DFT results

am-SiO2 with a surface OH concentration of 4.1 per nm², Sn atom (in C4H12N2Sn; bonded to 2 N, and to 2 O of the surface) of the adsorbed product of the step O-H* + O-Sn(NMe2)3* → (O)2Sn(NMe2)2* + HNMe2 (earlier: Sn(NMe2)4 binds at O-H and loses NMe2 as HNMe2), 0.69 nm⁻² coverage by r2SCAN ΔSCF on r2SCAN+rVV10 geometries (remark: not checked against measurements; one small patch, and a learned potential made the glass; the surface is metastable, as it has a lower form; the product may have lower forms) → core-level Sn 3d5/2 binding-energy shift (relative to Sn bonded to 4 N in gaseous Sn(NMe2)4) 1.76 eV, initial-state part of the Sn 3d5/2 shift (relative to Sn bonded to 4 N in gaseous Sn(NMe2)4) 2.12 eV, final-state (screening) part of the Sn 3d5/2 shift (relative to Sn bonded to 4 N in gaseous Sn(NMe2)4) -0.36 eV
pristine surface of amorphous InGaZnO4, Sn atom (bonded to 4 N, and to 2 O of the surface) of intact adsorbed Sn(NMe2)4, 0.86 nm⁻² coverage by r2SCAN ΔSCF on r2SCAN+rVV10 geometries (remark: not checked against measurements; one small patch, and a learned potential made the glass) → core-level Sn 3d5/2 binding-energy shift (relative to Sn bonded to 4 N in gaseous Sn(NMe2)4) 0.98 eV, initial-state part of the Sn 3d5/2 shift (relative to Sn bonded to 4 N in gaseous Sn(NMe2)4) 2.08 eV, final-state (screening) part of the Sn 3d5/2 shift (relative to Sn bonded to 4 N in gaseous Sn(NMe2)4) -1.10 eV
gaseous tetrakis(tert-butoxo)tin (Sn(OtBu)4), Sn atom (bonded to 4 O), single molecule in vacuum by r2SCAN ΔSCF on r2SCAN+rVV10 geometries → core-level Sn 3d5/2 binding-energy shift (relative to Sn bonded to 4 C in gaseous SnMe4) 0.92 eV, initial-state part of the Sn 3d5/2 shift (relative to Sn bonded to 4 C in gaseous SnMe4) 1.01 eV, final-state (screening) part of the Sn 3d5/2 shift (relative to Sn bonded to 4 C in gaseous SnMe4) -0.09 eV
clean RuAl(110), Sn atom (in C6H18N3Sn; bonded to 3 N, and to Ru of the surface) of reacted Sn(NMe2)4 (split into C6H18N3Sn (on Al and Ru) and C2H6N (on Al and Ru)), 1.00 nm⁻² coverage by r2SCAN ΔSCF on r2SCAN+rVV10 geometries (remark: not checked against measurements; other products may be lower) → core-level Sn 3d5/2 binding-energy shift (relative to Sn bonded to 4 N in gaseous Sn(NMe2)4, after adding the adsorbate-free surface's work function) -1.42 eV, initial-state part of the Sn 3d5/2 shift (relative to Sn bonded to 4 N in gaseous Sn(NMe2)4, after adding the adsorbate-free surface's work function) 0.73 eV, final-state (screening) part of the Sn 3d5/2 shift (relative to Sn bonded to 4 N in gaseous Sn(NMe2)4, after adding the adsorbate-free surface's work function) -2.15 eV